First-principles data

PBEsol predicts that L21 YPd2Sn (P = 2.5 GPa) has a lowest optical phonon at the zone centre (negative if imaginary) of 72.77 cm⁻¹ and an electrons' mean free path at 300 K of 2.353 nm.

PET-OMat-S (machine-learned potential) gives LaSc2In3 (P4/mmm) a lowest optical phonon at the zone centre (negative if imaginary) of 69.54 cm⁻¹.

PBEsol predicts that RbSnS2F (P21/m) has a lowest optical phonon at the zone centre (negative if imaginary) of 29.48 cm⁻¹.

PET-OMAD-S (machine-learned potential) predicts that the Sr-Ca-Ag compound SrCa3Ag (Pm-3m, cubic) has a lowest optical phonon at the zone centre (negative if imaginary) of -32.96 cm⁻¹.

rVV10 predicts that CH5NO2 (Pc) has a lowest optical phonon at the zone centre (negative if imaginary) of 58.66 cm⁻¹.

PBEsol+SOC gives the Sr-Mg-Zn compound Sr2MgZn (P4/mmm, tetragonal) a lowest optical phonon at the zone centre (negative if imaginary) of 79.42 cm⁻¹.

r²SCAN predicts that In3Ga2P2Sb3 (C2, monoclinic) (-1.6% biaxial strain parallel to (010)) has a lowest optical phonon at the zone centre (negative if imaginary) of 60.88 cm⁻¹.

EAM (force field) gives MoCo2 (Fd-3m) a lowest optical phonon at the zone centre (negative if imaginary) of 37.11 cm⁻¹.

HSE06+D3 gives selenium(VI) fluoride (Im-3m, cubic) (P = 8 GPa) a lowest optical phonon at the zone centre (negative if imaginary) of -109.0 cm⁻¹.

r²SCAN predicts that calcium zirconium oxide (Ca6ZrO8) (Fm-3m, cubic) has a lowest optical phonon at the zone centre (negative if imaginary) of 120.3 cm⁻¹, a mean lattice thermal conductivity at 300 K of 7.620 W/(m K) and a mean lattice thermal conductivity at 300 K with a single isotope of each element of 7.701 W/(m K).

PET-OMat-S (machine-learned potential) gives the Sc-Zr-Co-Zn compound ScZrCoZn (P4mm, tetragonal) ([001]–[100] shear strain: +1.5%) a lowest optical phonon at the zone centre (negative if imaginary) of 121.7 cm⁻¹.

MACE-MPA-0 (machine-learned potential) gives strontium bismuth zirconium oxide (SrBi2ZrO6) (R-3, rhombohedral) a lowest optical phonon at the zone centre (negative if imaginary) of 68.20 cm⁻¹.